DFT results

We ran DFT-r2SCAN on Ba6Os2ON6 (space group R-3, rhombohedral) and found that its total magnetic moment per atom is 0.13 μB per atom.